Simulation summary

Q: What does PET-OMat-S (machine-learned potential) give for Ga₂AlNSb₂ in No. 119?
A: The frequency of the lowest Γ-point optical mode (negative values denote imaginary frequencies) is -226.1 cm-1.

Task: estimate the r²SCAN result for CdHgZnTe3 in Pmm2.
Answer: frequency of the lowest Γ-point optical mode (negative values denote imaginary frequencies) 21.54 cm-1, average lattice thermal conductivity at 300 K 1.509 W/(m·K) and average κL at 300 K (isotopically pure) 1.518 W/(m·K)

Q: What does r²SCAN give for Ga₂Te₅ (digallium pentatelluride) in No. 87 (under biaxial strain of -2.4% in the (001) plane)?
A: The frequency of the lowest Γ-point optical mode (negative values denote imaginary frequencies) is 70.04 cm-1, the average lattice thermal conductivity at 300 K is 3.425 W/(m·K), the basal-plane (⊥ c) lattice thermal conductivity at T = 300 K is 2.837 W/(m·K), the κL along the c axis at 300 K is 4.599 W/(m·K) and the average κL at 300 K (isotopically pure) is 3.490 W/(m·K).

Q: What does r²SCAN give for TlScTe2 in R3m?
A: The frequency of the lowest Γ-point optical mode (negative values denote imaginary frequencies) is 43.80 cm-1.

Task: estimate the GGA-PBEsol result for CaNiAgSi₂ in No. 119 (at the lattice parameters of CaNiCuSi₂).
Answer: frequency of the lowest Γ-point optical mode (negative values denote imaginary frequencies) 128.3 cm-1

Task: estimate the r²SCAN result for AgHgInSe3 in Cm.
Answer: frequency of the lowest Γ-point optical mode (negative values denote imaginary frequencies) 17.61 cm-1

Task: estimate the PET-OMat-S+D3(BJ) (machine-learned potential) result for GaSCl in No. 11 (at the lattice parameters of AlSCl).
Answer: frequency of the lowest Γ-point optical mode (negative values denote imaginary frequencies) 60.60 cm-1

Task: estimate the GGA-PBEsol result for LiN₃ (lithium azide) in No. 166.
Answer: frequency of the lowest Γ-point optical mode (negative values denote imaginary frequencies) 112.1 cm-1, one-third of the trace of the high-frequency dielectric tensor 2.830, n∞ (orientational average) 1.682 and Δn (ne − no) 0.566

Task: estimate the SevenNet-0 (machine-learned potential) result for SrCu₂SiS₄ in No. 121 (under biaxial strain of +1.2% in the (001) plane).
Answer: frequency of the lowest Γ-point optical mode (negative values denote imaginary frequencies) 15.20 cm-1

Task: estimate the GGA-PBEsol result for Ge₂Zn₃O₅ in No. 8.
Answer: frequency of the lowest Γ-point optical mode (negative values denote imaginary frequencies) 57.30 cm-1, one-third of the trace of the high-frequency dielectric tensor 5.639 and n∞ (orientational average) 2.375

Q: What does MACE-MPA-0 (machine-learned potential) give for CdPtSn₂O₆ in No. 65 (+0.75% [001] uniaxial strain)?
A: The frequency of the lowest Γ-point optical mode (negative values denote imaginary frequencies) is 54.78 cm-1.

Q: What does r²SCAN give for rock-salt SrO in Fm-3m (+1% uniaxial strain along [110])?
A: The frequency of the lowest Γ-point optical mode (negative values denote imaginary frequencies) is 208.8 cm-1.

Task: estimate the HSE result for CaF2-type PtGa₂ (+1% [001] uniaxial strain).
Answer: frequency of the lowest Γ-point optical mode (negative values denote imaginary frequencies) 162.1 cm-1

Task: estimate the GGA-PBEsol result for BaLaAuS2Se in Cmcm.
Answer: frequency of the lowest Γ-point optical mode (negative values denote imaginary frequencies) 32.11 cm-1, one-third of the trace of the high-frequency dielectric tensor 7.402 and n∞ (orientational average) 2.721

Task: estimate the MACE-MPA-0 (machine-learned potential) result for LaOBr (lanthanum oxide bromide) in No. 129.
Answer: frequency of the lowest Γ-point optical mode (negative values denote imaginary frequencies) 80.30 cm-1

Task: estimate the GGA-PBEsol result for Ba₃Lu₂O₇ in No. 139 (under 12 GPa).
Answer: frequency of the lowest Γ-point optical mode (negative values denote imaginary frequencies) 60.73 cm-1

Q: What does PET-MAD-S 1.6 (machine-learned potential) give for AgZnGaSe₃ in No. 8?
A: The frequency of the lowest Γ-point optical mode (negative values denote imaginary frequencies) is 37.03 cm-1, the average lattice thermal conductivity at 300 K is 2.376 W/(m·K) and the average κL at 300 K (isotopically pure) is 2.398 W/(m·K).

Task: estimate the r²SCAN result for monoclinic Ga2S3 in Cc (at 2 GPa).
Answer: frequency of the lowest Γ-point optical mode (negative values denote imaginary frequencies) 73.31 cm-1, one-third of the trace of the high-frequency dielectric tensor 5.644 and n∞ (orientational average) 2.376
In the lab, Ga2S3 (γ, F-43m) at ambient pressure shows an electronic permittivity of 5.8 (298 K, infrared reflectivity).

Q: What does HSE give for LaIrZn in P-6m2 (+1.6% uniaxial strain along [1-100])?
A: The frequency of the lowest Γ-point optical mode (negative values denote imaginary frequencies) is 61.46 cm-1.

Task: estimate the r²SCAN result for Y₃Rh₂Ag in No. 123 (under biaxial strain of -1.5% in the (001) plane).
Answer: frequency of the lowest Γ-point optical mode (negative values denote imaginary frequencies) 61.23 cm-1

Task: estimate the PET-OMat-S (machine-learned potential) result for BaZnCu₂P₂ in No. 164.
Answer: frequency of the lowest Γ-point optical mode (negative values denote imaginary frequencies) 39.41 cm-1

Q: What does r²SCAN give for SiO₂ (silicon dioxide) in No. 62?
A: The frequency of the lowest Γ-point optical mode (negative values denote imaginary frequencies) is 100.2 cm-1.

Task: estimate the GGA-PBEsol result for L12 TiPd3 in Pm-3m (+2% biaxial strain in the (001) plane).
Answer: frequency of the lowest Γ-point optical mode (negative values denote imaginary frequencies) 123.5 cm-1

Q: What does PET-MAD-S 1.6 (machine-learned potential) give for Sn₈S₃Se₄Te in No. 160?
A: The frequency of the lowest Γ-point optical mode (negative values denote imaginary frequencies) is 20.24 cm-1.